crystal  symmetry  theory  result
BaCuGaF6  C2, No. 5  HSE  calculated band-gap energy 3.38 eV
Ru2Rh4Pt3  C2/m, No. 12  r²SCAN  unscreened intraband plasma energy 5.73 eV; lowest of the three principal unscreened plasma energies 5.07 eV; LSPR quality factor −ε′/ε″ (λ = 633 nm) 0.96; fraction of incident sunlight absorbed by an opaque specimen 18 %; visible light transmittance of a 10 nm film 10 %; spectral extent of optical hyperbolicity 0.00 eV
CoPd2Se4  Imma, No. 74  r²SCAN  interband part of Im ε(ω) at a photon energy of 0.5 eV 32; interband part of Im ε(ω) at a photon energy of 0.75 eV 39; interband part of Im ε(ω) at a photon energy of 1 eV 27; interband part of Im ε(ω) at a photon energy of 1.25 eV 26; interband part of Im ε(ω) at a photon energy of 1.5 eV 23; interband part of Im ε(ω) at a photon energy of 2 eV 19
Sc5Bi3S  P63/mcm, No. 193  r²SCAN  second-order elastic constant C11 150 GPa; second-order elastic constant C12 56.2 GPa; second-order elastic constant C13 37.2 GPa; second-order elastic constant C33 122 GPa; second-order elastic constant C44 36.2 GPa
CoSb2S2O4F12  P-1, No. 2  r²SCAN+U+rVV10  Vzz(Co) 9.95 ×10²¹ V/m²; Co quadrupolar asymmetry parameter ηQ 0.44; magnitude of CQ(Co) 101 MHz; highest Co NQR frequency 21.2 MHz; Vzz(Sb) -7.56 ×10²¹ V/m²; Sb quadrupolar asymmetry parameter ηQ 0.38
SrMg2CrH8  P-3m1  r²SCAN  saturation magnetization 0.19 T; spin polarization P at the Fermi energy -100 %
CaLaNi4Ge4  P4/mmm, No. 123  r²SCAN  interband part of Im ε(ω) at a photon energy of 0.5 eV 62; interband part of Im ε(ω) at a photon energy of 0.75 eV 32; interband part of Im ε(ω) at a photon energy of 1 eV 19; interband part of Im ε(ω) at a photon energy of 1.25 eV 13; interband part of Im ε(ω) at a photon energy of 1.5 eV 8.5; interband part of Im ε(ω) at a photon energy of 2 eV 11
UNF  P4/nmm, No. 129  r²SCAN shifted to the HSE06 gap  index of refraction at 589 nm for light polarized perpendicular to the c-axis 3.01; index of refraction for c-polarized light (589 nm) 2.69
Zr4IrAu  P4/mmm  r²SCAN  absorptive part ε2 of the interband dielectric function averaged from 800 to 2500 nm 46
LiMgPdSn-type FeCoRuSi  -  r²SCAN  calculated band-gap energy 0.00 eV
copper diphosphide  P21/c, No. 14  r²SCAN  second-order elastic constant C44 76.5 GPa; second-order elastic constant C55 81.4 GPa; second-order elastic constant C66 58.3 GPa; second-order elastic constant C15 8.2 GPa; second-order elastic constant C25 -10.8 GPa; second-order elastic constant C35 -15.7 GPa
Cs6SrI8  R-3  r²SCAN+rVV10  E_hull 31 meV per atom; atomisation energy per atom 3.02 eV/atom; crystallographic density Dx 4.02 g/cm^3; ΔEf with SOC -1.793 eV/atom